Calculated properties

[HSE06] HfZrO4 [P21]: computed bandgap energy = 5.7 eV
[r2SCAN] MgZn3O4 [Cm, monoclinic]: magnetization M = 0.0 μ_B/atom
[HSEsol] Cu5FeO8 [F-43m, cubic]: computed bandgap energy = 0.7 eV
[HSE06] Li3PaSe4 [P2/c, monoclinic]: computed minimum direct band gap = 2.30 eV
[r2SCAN] CaAg4Ga2 [P42/mnm]: formation energy from the elements = -0.2 eV per atom
[r2SCAN] CrZr3S6 [R-3, rhombohedral]: density = 4.19 g/cc, energy above the convex hull of competing phases = 6 meV atom⁻¹, atomization energy per atom = 5.49 eV per atom, DOS(EF) = 0.28 per eV per atom
[HSE06] Cs2S3 [Cmc21]: computed minimum direct band gap = 2.48 eV
[HSE06] Bi3InS6 [R3m]: computed bandgap energy = 1.3 eV
[r2SCAN] Fe3B2 [P4/mbm], (301) surface: work function = 4.8 eV
[r2SCAN+U] hexagonal FeInO3 [P6_3/mmc, hexagonal]: largest atomic magnetic moment = 3.84 μ_B, μ0M = 0.00 T, magnetic energy difference ΔE = E_other − EFM (lowest-energy other order) = -190 meV per magnetic atom
[derived from diffusion Monte Carlo on cohesion (with LDA's fixed nodes) and from the RPA on formation and cohesion (on r2SCAN's orbitals)] α-aluminum oxide hydroxide: amount by which the random phase approximation underestimates the cohesive energy = 0.27 eV per atom
[r2SCAN+rVV10] BiInTe [P3m1]: atomic volume = 36 Å3/atom
[r2SCAN] cadmium orthogermanate [Fd-3m, cubic]: bulk modulus B = 163 GPa
[HSE06] KSi3As3 [Pbam, orthorhombic]: computed bandgap energy = 2.0 eV
[r2SCAN] tristrontium aluminate [I4/mmm, tetragonal], (001)-oriented surface: VBM depth below vacuum = 3.7 eV
[r2SCAN+rVV10] As4Se4 [P21/c], (110) surface: surface energy = 0.2 J m⁻²